First-principles data

Q: What does DFT (PBEsol) give for Co7 Mn1 (space group P4/mmm)?
A: The unit-cell parameter a is 5.601 Å, the unit cell dimension c is 2.740 Å, the ρ_calc is 9.031 g/cc, the nearest-neighbor distance averaged over all atoms is 2.407 Å, the minimum first-shell coordination distance d_min of Co is 2.405 Å and the d_max from Co to its first coordination shell is 2.411 Å.

Task: estimate the DFT-LDA result for Ba2 Fe3 La1 O9 (space group P-3m1) (at p = 5 GPa).
Answer: ΔV/V0 -2.416 %

Q: What does DFT (PBEsol) give for Co2 Ir1 Ta1 (space group P4/mmm) (remark: without LO-TO splitting)?
A: The highest optical phonon frequency at Γ is 245 cm-1.

Task: estimate the r2SCAN+rVV10 result for WMoSe4 (space group P-6m2) (remark: doubtful: two programs disagree under rev-vdW-DF2).
Answer: direction-averaged hole mass mh (harmonic mean) 0.887 mₑ